Computed values

When a (101) film of Th2Ge (about 12 Å thick) is calculated with r²SCAN, the near-Fermi-level density of states (DOS, window half-width ≈ 0.2 eV) is 0.931 states/eV per atom.

When the (001) surface of CrIr3 (Pmmn) (9.3 Å film) is calculated with GGA-PBEsol, the near-Fermi-level density of states (DOS, window half-width ≈ 0.2 eV) is 1.384 states/eV per atom.

We ran optPBE-vdW on the (010) surface of Ag5Cu4 (Fmmm) (8.1 Å film) and found that its near-Fermi-level density of states (DOS, window half-width ≈ 0.2 eV) is 0.338 states/eV per atom.

When a slab cut parallel to the (001) plane of Ga5Au2 (about 10 Å thick (on the ordered crystal's own axes)) is calculated with HSE, the near-Fermi-level density of states (DOS, window half-width ≈ 0.2 eV) is 0.266 states/eV per atom.